Computed values

| Formula | Symmetry | System | Theory | Remark | Total magnetic moment per atom [μ_B/atom] | experimental value |
|---|---|---|---|---|---|---|
| VCu2 | - | (101) film, about 10 Å thick ({331} on the underlying cubic axes), with Au for the outermost Cu | r2SCAN | - | 0.26 | - |
| VCsSe2 | C2/c | - | r2SCAN+rVV10 | - | 0.50 | - |
| Au3TiMg2(110) surface | P4/mmm | 8.9 Å thick | r2SCAN | - | 0.21 | - |
| MoKPO5Cl(100) surface | P4/nmm | 6.4 Å thick | HSE06 | - | 0.11 | - |
| Gd3Ni3Al2Ga | Amm2 | - | v2-sregTM | - | 2.42 | - |
| Pt2NiCo2 | Amm2 | - | PBEsol | doubtful: it relaxed to a cell whose proportions differ from the given one's by over 8% | 1.01 | - |
| Eu2H3Br(11-20) surface | P-3m1 | 5.9 Å thick | PBEsol | - | 2.33 | - |
| CoNi2B | Cmcm | (110) surface, 5.2 Å film | PBEsol | - | 0.42 | - |
| Mn2TaSi(110) surface | Fm-3m | 4.1 Å thick | HISS | - | 1.28 | - |
| IrK2O4(001) surface | C2/m | 17.4 Å thick | PBEsol | - | 0.14 | - |
| NiPuC2(010) surface | Amm2 | 4.5 Å thick | r2SCAN | - | 1.43 | - |
| MnKRbF6 | F-43m | - | HSE06 | - | 0.33 | - |
| Nb2FeS6 | C2/m | ultrathin sheet, N = 2 layers | PBEsol | - | 0.24 | - |
| TlGd2 | P63/mmc | - | HISS | - | 5.06 | - |
| YScCr2O8 | I-4m2 | (100) surface, 10.4 Å film | r2SCAN | - | 0.17 | - |
| AlTiO3 | Pnma | - | SCAN | - | 0.20 | - |
| europium(II) hydride | Pnma | - | mBEEF | - | 2.33 | - |
| Mn2YB2 | I4/mmm | - | r2SCAN-L | - | 0.37 | - |
| CoPtNi2 | P4mm | - | optB88-vdW | - | 0.82 | - |
| Cu5Ni2Pt(100) surface | I4/mmm | 5.4 Å thick | r2SCAN | - | 0.13 | - |
| Mn3Ge | R-3m | - | PBEsol | - | 1.25 | Mn3Ge (D0_22, I4/mmm): saturation moment per atom = 0.23 μB (298 K, composition Mn3.4Ge) |
| Ni2Li3NaK2O4 | C222 | - | HSE06 | - | 0.17 | - |
| Ir4Zn4Cr | Cm | - | optB86b-vdW | - | 0.17 | - |
| cesium hexachloroosmate(111) surface | Fm-3m | 11.7 Å thick | PBEsol+SOC | - | 0.17 | - |